[PBEsol on r2SCAN geometries] orthorhombic dinickel silicide (Ni₂Si) (Pnma), Pd diffusion by exchange with a vacancy, Ni-substitutional, in a pair with V_Ni, axes chosen so that c > a > b, rich limits at Δμ_i = 0 or zero vacancy formation energy, whichever is reached first, without other compounds (remark: the same calculation in r2SCAN missed its lab check; diffusion in real samples may be far faster): activation energy of diffusion with equilibrium vacancies, Ni-rich = 2.51 eV, activation energy of diffusion with equilibrium vacancies, Si-rich = 1.58 eV